## MnFe5Co6 in Immm, (101) surface
r2SCAN meta-GGA results
work function: 4.26 eV

## Zr4YN5 (001) in I4/m
r2SCAN meta-GGA results
work function: 1.91 eV

## Sn2PdCa (010) in Cmcm
r2SCAN meta-GGA results
work function: 3.00 eV

## Ca2Si3 (010) in Cmcm
r2SCAN meta-GGA results
work function: 1.91 eV

## Co2Sc6H (001) in P21/c, spin polarisation off
r2SCAN meta-GGA results
work function: 2.87 eV

## Co5Mg2B4 (110) in Pbam
r2SCAN meta-GGA results
work function: 4.41 eV

## MnAuSn in F-43m, (310) surface
r2SCAN meta-GGA results
work function: 4.42 eV

## InNb4Ti (131) in Cmmm
r2SCAN meta-GGA results
work function: 4.42 eV